r²SCAN gives the (010) surface of La₂O₆RhZn [P2₁/c, no. 14] (8.5 Å thick film) a largest spin moment on one atom of 0.526 μB.
MS2 predicts that O₄STe [Ima2, no. 46] (remark: doubtful) has a hole mass (harmonic mean over directions) of 3.960 m_e.
r2SCAN+rVV10 gives As₂FeHf₄Zr₂ [Amm2, no. 38] an energy of formation of -0.64 eV per atom.
GGA-PBEsol gives Ti-site Mn in ordered inverse spinel Mg₂O₄Ti (sublattice concentration 1/4) a net spin moment of the cell of 3.001 μB and a largest spin moment on one atom of 2.742 μB.
r²SCAN gives Ge-site Al in GeNi₃PtSi₃ [R3, no. 146] (sublattice concentration 1/4) a substitution energy of -1.78 eV.
HSE06+D3 predicts that I₄LiY [P2/m, no. 10] has a volume of 38.3 Å³ per atom.
WC gives Mn-site Al in F₇K₂Mn₂Rb [I4/mmm, no. 139] (sublattice concentration 1/4) (remark: not the ground state; doubtful: it includes the strain energy of another functional's geometry) a substitution energy of -1.22 eV.
OFR2 predicts that P substituting for N in TiWN [I41md] (1 in 10) (remark: doubtful: it includes the strain energy of another functional's geometry) has a substitution energy of 3.73 eV.